Computed values

ordered Zr<sub>0.5</sub>Ti<sub>0.5</sub>N(110) slab (space group P4/mmm), d<sub>slab</sub> = 4.5 Å by DFT (PBE) => density of states within about 0.2 eV of the Fermi level 0.574 states/eV per atom
CsCl-type TiRu by r2SCAN meta-GGA => density of states within about 0.2 eV of the Fermi level 0.238 states/eV per atom, mean Fermi velocity 6.566 10⁵ m/s
NbWSi4 (space group C2/m), (100) surface, 4.0 Å film by DFT (PBEsol) => density of states within about 0.2 eV of the Fermi level 0.861 states/eV per atom
AuCd-type IrMo by DFT (PBEsol) => density of states within about 0.2 eV of the Fermi level 0.674 states/eV per atom, mean Fermi velocity 5.732 10⁵ m/s
simple cubic Ge(111) slab, d<sub>slab</sub> = 7.7 Å by r2SCAN meta-GGA => density of states within about 0.2 eV of the Fermi level 0.429 states/eV per atom
ZrSnSe4 (space group C2/m) by LDA (VWN) => density of states within about 0.2 eV of the Fermi level 0.275 states/eV per atom
NiCoSi<sub>4</sub>(101) slab (space group P4/mmm), d<sub>slab</sub> = 9.2 Å by revPBE => density of states within about 0.2 eV of the Fermi level 0.224 states/eV per atom
MoCoGe<sub>2</sub> (space group P2<sub>1</sub>) by DFT (PBE) => density of states within about 0.2 eV of the Fermi level 0.859 states/eV per atom
PbGe(110) slab (space group F-43m), d<sub>slab</sub> = 6.8 Å by DFT-LDA => density of states within about 0.2 eV of the Fermi level 0.388 states/eV per atom
CoNiGeSi (space group P4mm) by DFT (PBE) (remark: doubtful) => density of states within about 0.2 eV of the Fermi level 0.470 states/eV per atom
B2 RhMg by PW91 (remark: doubtful) => density of states within about 0.2 eV of the Fermi level 0.591 states/eV per atom
Mn(001) slab (space group Fm-3m), d<sub>slab</sub> = 10.5 Å by DFT (PBEsol) (remark: doubtful) => density of states within about 0.2 eV of the Fermi level 1.704 states/eV per atom